DFT results

compound  space group  system  functional  remark  result
RuNi2Cu2Al5  -  (110)-oriented film, slab thickness of about 8 Å, indexed in the ordered cell, Al atoms nearest the surface replaced with Pt  DFT-PBEsol  -  density of states N(E) averaged over approximately E_F ± 0.2 eV 0.640 states/eV per atom
Ti5In6  Immm, #71  (001) face, 19.8 Å thick film  DFT-r2SCAN  -  density of states N(E) averaged over approximately E_F ± 0.2 eV 0.869 states/eV per atom
MnP-type vanadium monosulfide  -  -  vdW-DF-cx  -  density of states N(E) averaged over approximately E_F ± 0.2 eV 0.931 states/eV per atom
Ti3Ir  Fm-3m, #225  (110) face, 6.6 Å thick film  DFT-r2SCAN  -  density of states N(E) averaged over approximately E_F ± 0.2 eV 1.418 states/eV per atom
Pt2Ni3  I4/mmm, #139  (110) face, 7.6 Å thick film  DFT-PBEsol  -  density of states N(E) averaged over approximately E_F ± 0.2 eV 1.686 states/eV per atom; spin polarization around the Fermi energy -54.88 %; maximum site-projected spin moment 0.751 Bohr magnetons
Hf2RuSi2  P4/mbm, #127  (100) face, 15.6 Å thick film  TM  -  density of states N(E) averaged over approximately E_F ± 0.2 eV 0.523 states/eV per atom
Ir5Pt  Cmmm, #65  -  OFR2  -  density of states N(E) averaged over approximately E_F ± 0.2 eV 1.026 states/eV per atom
Mg2Pd3Sb  -  (11-20)-oriented film, slab thickness of about 9 Å, indexed in the ordered cell, Mg atoms nearest the surface replaced with Ca  DFT-HSE06  -  density of states N(E) averaged over approximately E_F ± 0.2 eV 0.349 states/eV per atom
Mg2NiAg  Fm-3m  -  DFT (LDA)  -  density of states N(E) averaged over approximately E_F ± 0.2 eV 0.427 states/eV per atom; average electron speed at the Fermi level 8.063 10⁵ m/s
CaAuInGa  C2/m, #12  -  DFT (LDA)  -  density of states N(E) averaged over approximately E_F ± 0.2 eV 0.326 states/eV per atom
NiCu8Ga6  R-3, #148  (10-11) face, 11.0 Å thick film  DFT (LDA)  -  density of states N(E) averaged over approximately E_F ± 0.2 eV 0.347 states/eV per atom
NbWB  Cmcm  (001) surface, 4.7 Å film  DFT-HSE06  -  density of states N(E) averaged over approximately E_F ± 0.2 eV 0.292 states/eV per atom
Y2PdGa  P4/mmm  (110) surface, 9.9 Å film  N12  doubtful  density of states N(E) averaged over approximately E_F ± 0.2 eV 0.678 states/eV per atom
Sc3O  P6322  (11-20) surface, 13.9 Å film  HSE12s  -  density of states N(E) averaged over approximately E_F ± 0.2 eV 0.824 states/eV per atom
Pt7Ga2Sn  I4/mmm, #139  (100) face, 4.0 Å thick film  mBEEF  doubtful  density of states N(E) averaged over approximately E_F ± 0.2 eV 0.535 states/eV per atom
YPt2Al  R-3m, #166  (11-20) face, 6.5 Å thick film  r2SCAN+D3(BJ)+SOC  -  density of states N(E) averaged over approximately E_F ± 0.2 eV 0.486 states/eV per atom